DFT results

We ran SevenNet-l3i5+D3(BJ) (machine-learned potential) on WMo3SeS5Te2 (Pm) and found that its atomic volume is 19.2 Å³ per atom.